Simulation summary

When ErNi3Si2 (P6/mmm) is calculated with r²SCAN, the total magnetic moment per atom is 0.55 μ_B/atom.
When CrRuIrGa (No. 216) is calculated with r²SCAN (remark: not the ground state), the total magnetic moment per atom is 0.52 μ_B/atom.
We ran GGA-PBEsol on Co6Cu2AgAl6 (Fmmm) and found that its total magnetic moment per atom is 0.46 μ_B/atom.
We ran OFR2 on Ti₃WO₈ (No. 3) and found that its total magnetic moment per atom is 0.17 μ_B/atom.
We ran HSE12s on the (10-10) surface of FrMnBr3 (P63/mmc) (19.8 Å film) (remark: not the ground state) and found that its total magnetic moment per atom is 1.00 μ_B/atom.
We ran GGA-PBEsol on the (110) surface of rutile vanadium(IV) oxide (No. 136) (6.4 Å thin film) and found that its total magnetic moment per atom is 0.32 μ_B/atom.
When Ni₈P (No. 139) is calculated with GGA-PBEsol, the total magnetic moment per atom is 0.26 μ_B/atom.
When the (101̄1) surface of Ti₂Pd₂Sn (No. 166) (3.7 Å thin film) is calculated with r²SCAN, the total magnetic moment per atom is 0.39 μ_B/atom.
We ran r²SCAN on the (101̄0) surface of FePt₂ (No. 194) (14.9 Å thin film) and found that its total magnetic moment per atom is 1.39 μ_B/atom.
When the (110) surface of Hf₂MnIr (No. 123) (11.2 Å thin film) is calculated with LDA, the total magnetic moment per atom is 0.29 μ_B/atom.
We ran BEEF-vdW on the (001) surface of Ir₂Ni₈Zn (No. 12) (10.9 Å thin film) and found that its total magnetic moment per atom is 0.54 μ_B/atom.
When the (100) surface of FeCo₃Pd₃ (No. 44) (5.3 Å thin film) is calculated with GGA-PBEsol, the total magnetic moment per atom is 1.37 μ_B/atom.
We ran r²SCAN on the (100) surface of Ir₂Co (No. 12) (18.6 Å thin film) and found that its total magnetic moment per atom is 0.91 μ_B/atom.
We ran r2SCAN+rVV10 on the (100) surface of MgPt₂Ni (No. 139) (7.8 Å thin film) and found that its total magnetic moment per atom is 0.32 μ_B/atom.
We ran r²SCAN on CrW5Pt2 (P-4m2) and found that its total magnetic moment per atom is 0.28 μ_B/atom.
We ran HSE on the (100) surface of Mn₄FeNi₅ (No. 12) (11.5 Å thin film) and found that its total magnetic moment per atom is 2.40 μ_B/atom.
We ran r²SCAN on a film with its surfaces parallel to the (110) planes of Cr₄Al (film thickness ~9 Å, {310}-oriented with respect to the parent cubic axes, Mn in place of the outermost Cr) (remark: doubtful) and found that its total magnetic moment per atom is 0.34 μ_B/atom.
We ran HSE on the (001) surface of Fe8Sn (I4/mmm) (3.6 Å film) and found that its total magnetic moment per atom is 2.69 μ_B/atom.
We ran HISS on the (110) surface of MnIr₄ (No. 87) (4.2 Å thin film) (remark: not the ground state) and found that its total magnetic moment per atom is 1.54 μ_B/atom.
When the (112̄0) surface of FePd₃ (No. 166) (4.1 Å thin film) is calculated with r²SCAN, the total magnetic moment per atom is 1.10 μ_B/atom.
When scheelite-type praseodymium orthoarsenate is calculated with OFR2, the total magnetic moment per atom is 0.33 μ_B/atom.
We ran LDA on MnNiZn3Cd3 (Amm2) and found that its total magnetic moment per atom is 0.39 μ_B/atom.
We ran AM05 on Mn3VCr3Ru (Pmmm) (remark: doubtful) and found that its total magnetic moment per atom is 0.45 μ_B/atom.
When CoPd₂ (No. 12) is calculated with vdW-DF2, the total magnetic moment per atom is 0.85 μ_B/atom.